Computed values

| Crystal | Space group | Case | Theory | Remark | Surface formation energy [J/m²] |
|---|---|---|---|---|---|
| Sc2Te3 | R-3c | (0001) surface, 9.9 Å film | HISS | doubtful: it includes the strain energy of another functional's geometry | 0.06 |
| Bi2AsS(11-20) | No. 166 | 6.0 Å film | TM | doubtful: it includes the strain energy of another functional's geometry | 0.61 |
| CdAs2(001) | No. 92 | 10.3 Å film | PET-OMAD-S (machine-learned potential) | - | 0.32 |
| ZrTa5Ru6(001) | No. 10 | 20.4 Å film | rMS-RPBEl | doubtful: it includes the strain energy of another functional's geometry | 2.31 |
| TaPt(001) | No. 51 | 19.9 Å film | EAM (force field) | - | 2.29 |
| Ag3O4(010) | No. 14 | 13.8 Å film | MACE-MPA-0 (machine-learned potential) | - | 0.74 |
| VMoAs4 | Cm | (010) surface, 9.8 Å film | BEEF-vdW | doubtful: it includes the strain energy of another functional's geometry | 1.38 |
| CaLaPd4Ga2(11-20) | No. 187 | 6.5 Å film | DFT-r2SCAN | - | 1.10 |